DFT results

| Formula | Symmetry | Theory | Result |
|---|---|---|---|
| BaMgGaGe₂ | I4̄m2, tetragonal | r2SCAN | magnitude of e²qQ/h at the Mg site 2.33 MHz; Mg NQR frequency ν_NQR (highest line) 0.700 MHz; Vzz(Ga) 1.13 ×10²¹ V/m²; electric field gradient asymmetry η at the gallium nucleus 0.00; magnitude of e²qQ/h at the Ga site 4.69 MHz; Ga NQR frequency ν_NQR (highest line) 2.34 MHz |
| Ca₂OClF | C2/m, monoclinic | r2SCAN | magnitude of e²qQ/h at the Cl site 2.98 MHz; Cl NQR frequency ν_NQR (highest line) 1.51 MHz; Vzz(F) -1.70 ×10²¹ V/m²; electric field gradient asymmetry η at the fluorine nucleus 0.32 |
| LiBF4 | P3121 | r2SCAN | magnitude of e²qQ/h at the B site 0.024 MHz; B NQR frequency ν_NQR (highest line) 0.012 MHz |
| MgScVS₄ | Imma, orthorhombic | r2SCAN | magnitude of e²qQ/h at the Sc site 2.38 MHz; Sc NQR frequency ν_NQR (highest line) 0.500 MHz; Vzz(V) -7.01 ×10²¹ V/m²; electric field gradient asymmetry η at the vanadium nucleus 0.50; magnitude of e²qQ/h at the V site 8.81 MHz; V NQR frequency ν_NQR (highest line) 1.84 MHz |
| LaCuBi₂ | P4/nmm, tetragonal | r²SCAN+rVV10 | magnitude of e²qQ/h at the Cu site 0.389 MHz; Cu NQR frequency ν_NQR (highest line) 0.195 MHz |
| La3Co2Ge2 | Immm | r2SCAN | magnitude of e²qQ/h at the Ge site 9.88 MHz; Ge NQR frequency ν_NQR (highest line) 1.55 MHz |
| ScCo₂Al₁₀ | Cmcm, orthorhombic | r2SCAN | magnitude of e²qQ/h at the Co site 8.44 MHz; Co NQR frequency ν_NQR (highest line) 1.74 MHz |
| Sc4HfZr | C2/c | r2SCAN | magnitude of e²qQ/h at the Zr site 29.1 MHz; Zr NQR frequency ν_NQR (highest line) 8.36 MHz |